DFT results

* amorphous SiO2 with 4.1 OH per nm², band of the antisymmetric Si-O stretch of O bonded to two Si (the lower in wavenumber of 2 such; one mode per cell) at the reacting site after the step O-H* + O-SiMe2(NMe2)* → (O)2SiMe2* + HNMe2 (earlier: SiMe2(NMe2)2 binds at O-H and loses NMe2 as HNMe2), 1.5 nm² cell: PBEsol (remark: not checked against measurements; one small patch, and a learned potential made the glass; the product may have lower forms; rough, from few k-points) in-plane infrared intensity Ix + Iy per cell 430 km/mol
* pristine Ru(0001) slab, band of the bend of CH bonded to two C and Ru (mixed with the skeletal bend at Ru bonded to 10 C; skeletal bend at CH bonded to two C and two Ru; the 6th highest in wavenumber of 6 such; one mode per cell) at the reacting site after the step RuCp2 → C10H9Ru* + H* (RuCp2 dissociates at a C-H bond of a ring), 1.0 nm² per periodic cell: r2SCAN+rVV10 (remark: not checked against measurements; the product may have lower forms) IR band intensity per simulation cell (electric field along the surface normal) 0.1 km/mol
* Si (001) (2×1 phase, H-capped elsewhere), band of the O-H stretch of OH bonded to Si (one mode per cell) at the reacting site after the step H2O(g) → OH* + H* (at the two atoms of one dimer (bare Si and bare Ge)), 2.4 nm² per periodic cell: PBEsol (remark: not checked against measurements; the product may have lower forms; rough, from few k-points) in-plane infrared intensity Ix + Iy per cell 140 km/mol
* amorphous HfO2 with 6.7 OH per nm², band of the symmetric Hf-O stretch of OH bonded to two Hf (2 modes per cell) at the reacting site after the step O-H* + HfCl4 → O-HfCl3* + HCl, 1.2 nm² cell: rev-vdW-DF2 (remark: not checked against measurements; one small patch, and a learned potential made the glass; the product may have lower forms; less sure, as it couples to atoms that were held) IR band intensity per simulation cell (electric field along the surface normal) 2.7 km/mol